{"compound": "amorphous multicomponent oxide with In, Ga and Zn cations in a mole ratio of 1:2:1", "system": "Ga atom (bonded to 4 O; 3.65 Å from the defect) at an O vacancy (charge +2; the missing O was bonded to 1 In, 1 Ga and 1 Zn; nearest metals Zn at 2.5 Å, In at 2.8 Å, Ga at 2.9 Å, Ga at 3.2 Å and Zn at 3.3 Å)", "method": "LAK on r2SCAN geometries", "remark": "such values missed their lab check; a learned potential made the glass; the sign means little, as η is near 1", "⁷¹Ga quadrupole coupling C_Q (eQV_zz/h) [MHz]": 25.6}
{"compound": "gaseous Ti(MeCp)H3", "system": "name: trihydrido(methylcyclopentadienyl)titanium", "method": "CCSD(T)//ωB97X-D3(BJ)", "remark": "not checked against measurements", "ionization energy without geometry relaxation [eV]": 9.47, "adiabatic ionisation energy to the rearranged cation [eV]": 7.89, "vertical first electron affinity [eV]": 0.62, "EA_ad [eV]": 1.02, "vertical detachment energy of the anion [eV]": 1.29}
{"compound": "dissociation of adsorbed SiH₃SiHSiH₃ to adsorbed SiH₃SiH and SiH₃ on Si-terminated HfSi(210) (lattice constants b < c < a)", "method": "optB88-vdW//rev-vdW-DF2", "remark": "not checked against measurements; an adsorbate has partly split", "reaction energy at infinite separation of the adsorbed species [eV]": -0.07}
{"compound": "amorphous MgSiO₃ with one added Co atom", "system": "charge 0, mean over cells", "method": "PBEsol on r2SCAN geometries", "remark": "not checked against measurements; a learned potential made the glass", "E_m for migration 10 Å away from the lowest-energy site [eV]": 1.36}